DFT results

transition-state theory on RPBE//r2SCAN+rVV10 predicts that the reaction SiHCl3(g) → SiCl3* + H* (dissociative adsorption; SiCl3 goes to the Ge atom and H to the Si atom) at neighbouring atoms of two dimers in one row (bare Si and bare Ge) on clean Si(001)-2×1 (2.36 nm² cell) (remark: r2SCAN+rVV10 missed its lab check on barriers; the path was followed in a higher electronic state) has a log10 of the rate of crossing the barrier in s⁻¹ (from the gas at 1 Torr, per free site, 400 °C) of -4.3, a log10 of the rate of crossing the barrier in s⁻¹ (from the gas at 1 Torr, per free site, 600 °C) of -3.0, a log10 of the rate of crossing the barrier in s⁻¹ (from the gas at 1 Torr, per free site, 800 °C) of -2.1 and a log10 of the rate of crossing the barrier in s⁻¹ (from the gas at 1 Torr, per free site, 1000 °C) of -1.5.
PBEsol ΔSCF on r2SCAN+rVV10 geometries predicts that a C atom (in C12H34N4Zr; bonded to 3 H and C; C-C 1.53 Å; one of 3 alike) of reacted Zr(NEtMe)4 (turned into C12H34N4Zr (with H2 from the slab, on O)) on (101) surface of α-cristobalite SiO2 with a single-silanol density of 4.9 nm⁻² (surface coverage 0.61 nm⁻²) (remark: not checked against measurements; other products may be lower) has a core-level C 1s binding-energy shift (relative to C bonded to 3 H and C in gaseous Zr(NEtMe)4) of 0.98 eV.
rev-vdW-DF2 predicts that an adlayer of OH on Al/Rh-terminated RhAl(110) (1.01 nm² cell) (remark: not checked against measurements; the surface itself rearranges) has a mean formation energy per adsorbate (9.9 per nm², against H2O(g) and H2(g)) of -0.72 eV, a mean formation energy per adsorbate (11.9 per nm², against H2O(g) and H2(g)) of -0.72 eV and a mean formation energy per adsorbate (13.8 per nm², against H2O(g) and H2(g)) of -0.69 eV.
HISS gives a-In-Ga-Zn-O (In:Ga:Zn = 5:1:3) containing an O_i defect (at a site where it rests at charge 0 as a peroxide ion, with O bonded to Zn at 2.02 Å, Zn at 2.03 Å, In at 2.40 Å, and O bonded to In at 2.13 Å, In at 2.14 Å, Fermi level at the conduction band minimum, against ½O2) (remark: a learned potential made the glass; not checked against measurements, and a related check on crystals missed; one site in one model) a formation energy (charge 0) of 0.76 eV.